Calculated properties

| Formula | Symmetry | System | Method | Remark | Result |
|---|---|---|---|---|---|
| Hf<sub>0.5</sub>Zr<sub>0.5</sub>O<sub>2</sub>, polar orthorhombic phase (Pca21) | - | (011) film, +3% biaxial strain, Hf<sub>16</sub>Zr<sub>16</sub>O<sub>64</sub> SQS cell, single domain, axis 1 = long axis, axis 3 ∥ P (fluorite reference) | DFT-PBEsol | not checked against measurements | C<sub>11</sub> 192 GPa; C<sub>22</sub> 333 GPa; C<sub>33</sub> 336 GPa; C<sub>23</sub> 98 GPa; C<sub>13</sub> 40 GPa; C<sub>12</sub> 67 GPa |
| monoanion [MoF<sub>5</sub>(OH)]⁻ in water solution | - | octahedral coordination, spin doublet | ωB97M-V/SMD//B3LYP-D4 with no outer waters | - | E<sub>HOMO</sub> -9.116 eV; energy of the lowest unoccupied molecular orbital (which may be diffuse) -0.965 eV; implicit-solvent free energy of solvation -249.0 kJ/mol; dipole moment in the center-of-mass frame 6.39 D |
| clean Ru(0001) | - | reaction Hf(NMe2)4 → Hf(NMe2)3* + NMe2* (Hf(NMe2)4 = tetrakis(dimethylamido)hafnium) at a full inhibitor layer of diethyl sulfide (bound by Et2S → C2H5S* + C2H5*; 2.5 per nm²), less one molecule per cell,, 10 Pa gas pressure, 1.57 nm² cell | transition-state theory on r²SCAN+rVV10 | not checked against measurements; the inhibitors move aside, over an unknown barrier; the top may be a constrained point on the way into the layer; with estimated vibrations | log10 of the prefactor of the reaction from the adsorbed state in s⁻¹ at 250 °C 8.6; log10 of the surface reaction rate constant relative to the adsorbed state, k in s⁻¹, T = 250 °C 5.9 |
| (0001) surface of β-Si<sub>3</sub>N<sub>4</sub> bearing 6.0 NH<sub>2</sub> and 6.0 NH per square nanometer | - | band of the rock of NH2 bonded to Si (mixed with the bend of NH bonded to two Si; 7 modes per cell) at the reacting site before the step N-MoF5* + N2H4 → N-MoF4(NHNH2)* + HF (earlier: MoF6 binds at N-H and loses F as HF; one surface proton had also moved), 1.5 nm² per periodic cell | r²SCAN+rVV10 | such values missed their lab check in r2SCAN+rVV10; less sure, as it couples to atoms that were held | harmonic freq. (intensity-weighted avg.) 836 1/cm; harmonic wavenumber after deuteration (H → D) 658 1/cm |
| bixbyite In<sub>2</sub>O<sub>3</sub> | Ia-3 | Co<sub>In</sub>, indium site of S<sub>6</sub> point symmetry, uncharged defect | r²SCAN + T-matrix and Boltzmann transport | this method missed its lab check | lattice thermal conductivity (LTC) with 1 × 10^17 defects/cm^3 at T = 300 K 13.4 W/(m·K); lattice thermal conductivity at 300 K for a defect concentration of 1 × 10¹⁸ cm⁻³ 13.4 W/(m·K); 300 K lattice thermal conductivity at a defect density of 1E19 cm-3 13.4 W/(m·K); lattice thermal conductivity at 300 K for a defect concentration of 1 × 10²⁰ cm⁻³ 12.7 W/(m·K); lattice thermal conductivity at 300 K for a defect concentration of 1 × 10²¹ cm⁻³ 9.86 W/(m·K) |
| aqueous cleavage of the Ge-N bond of Ge(OH)3-NHGeH3 (a cluster model of germanium oxynitride) by HCl | - | reactants plus 3 explicit H2O, preformed etchant complex conc. 1 M, associative mechanism | r²SCAN-D4/SMD//B3LYP-D4 | this method missed its lab check | free energy of the pre-reaction complex with respect to the isolated reactants at 25 °C -29.4 kJ/mol; Gibbs free energy of the first transition state (Ge-Cl bond formation) relative to the separated reactants at 25 °C -19.2 kJ/mol; Gibbs free energy of the intermediate (adduct) relative to the separated reactants at 25 °C -29.8 kJ/mol; Gibbs free energy change ΔG on going from the separated reactants to the second TS (Ge–N scission) at 25 °C 9.0 kJ/mol; relative Gibbs energy of the post-reaction complex (25 °C, separated reactants as zero) -39.2 kJ/mol |
| the reaction CH3CO* → CH3* + CO* on Ir(111) | - | - | RPBE//rev-vdW-DF2 | not checked against measurements | surface reaction energy ΔE, each adsorbate in its own cell -0.62 eV |
| a-SiO<sub>2</sub> (4.1 OH/nm²) | - | reaction O-H* + TaCl5 → O-TaCl4* + HCl, 10 Pa gas pressure, 1.45 nm² cell | transition-state theory on rev-vdW-DF2//r²SCAN+rVV10 | this method missed its lab check on sticking probabilities; a lower path may exist; one patch of a glass that a learned potential made; the saddle may be that of another motion; the slab has a lower form | Arrhenius activation energy for reaction from the adsorbed state (250 °C) 0.67 eV; log10 of the surface reaction rate constant relative to the adsorbed state, k in s⁻¹, T = 250 °C 8.6; log10 of the reverse rate constant in s⁻¹ at 250 °C 7.7; log10 of the reaction probability per impingement at T = 250 °C -0.4 |